First-principles data

* gaseous PH(NEt2)2, name: bis(diethylamino)phosphine: binary-encounter-Bethe (BEB) theory on G0W0 levels//ωB97X-D3(BJ) (remark: not checked against measurements) total ionisation cross section σ_ion for 70 eV electrons 33.0 Å², total ionisation cross section σ_ion for 100 eV electrons 31.9 Å², total ionisation cross section σ_ion for 200 eV electrons 25.0 Å², total ionisation cross section σ_ion for 500 eV electrons 14.5 Å², total ionisation cross section σ_ion for 1000 eV electrons 8.73 Å²
* gaseous SiH(OH), name: hydrido(hydroxo)silicon: binary-encounter-Bethe (BEB) theory on G0W0 levels//ωB97X-D3(BJ) (remark: not checked against measurements) total ionisation cross section σ_ion for 70 eV electrons 5.92 Å², total ionisation cross section σ_ion for 100 eV electrons 5.66 Å², total ionisation cross section σ_ion for 200 eV electrons 4.42 Å², total ionisation cross section σ_ion for 500 eV electrons 2.56 Å², total ionisation cross section σ_ion for 1000 eV electrons 1.55 Å²
* gaseous Rh(hfac), name: (hexafluoroacetylacetonato)rhodium: binary-encounter-Bethe (BEB) theory on G0W0 levels//ωB97X-D3(BJ) (remark: not checked against measurements; a ground state's spin is unsure) total ionisation cross section σ_ion for 70 eV electrons 24.1 Å², total ionisation cross section σ_ion for 100 eV electrons 25.0 Å², total ionisation cross section σ_ion for 200 eV electrons 22.0 Å², total ionisation cross section σ_ion for 500 eV electrons 14.1 Å², total ionisation cross section σ_ion for 1000 eV electrons 8.87 Å²
* gaseous AlMe2(hfac), name: (hexafluoroacetylacetonato)dimethylaluminium: binary-encounter-Bethe (BEB) theory on G0W0 levels//ωB97X-D3(BJ) (remark: not checked against measurements) total ionisation cross section σ_ion for 70 eV electrons 25.7 Å², total ionisation cross section σ_ion for 100 eV electrons 26.3 Å², total ionisation cross section σ_ion for 200 eV electrons 22.6 Å², total ionisation cross section σ_ion for 500 eV electrons 14.2 Å², total ionisation cross section σ_ion for 1000 eV electrons 8.89 Å²
* gaseous InCl2(Me-amd), name: dichloro(N,N'-dimethylacetamidinato)indium: binary-encounter-Bethe (BEB) theory on G0W0 levels//ωB97X-D3(BJ) (remark: not checked against measurements) total ionisation cross section σ_ion for 70 eV electrons 25.9 Å², total ionisation cross section σ_ion for 100 eV electrons 25.3 Å², total ionisation cross section σ_ion for 200 eV electrons 20.2 Å², total ionisation cross section σ_ion for 500 eV electrons 12.0 Å², total ionisation cross section σ_ion for 1000 eV electrons 7.33 Å²